Simulation summary

m-hafnia, nearest-neighbor C_O–F_O pair; DFT-HSE06 (remark: C_O–F_O(+5) may not be converged); complex binding energy (positive if bound) for C_O^{4+} + F_O^{+} → (C_O–F_O)^{5+}: -0.98 eV
zircon-type hafnium orthosilicate, nearest-neighbor F_O–H_i pair; DFT-HSE06; complex binding energy (positive if bound) for Fermi level at the valence band maximum: -0.27 eV; complex binding energy (positive if bound) for Fermi level in the middle of the gap: -0.27 eV; complex binding energy (positive if bound) for neutral pair from neutral constituents: 4.17 eV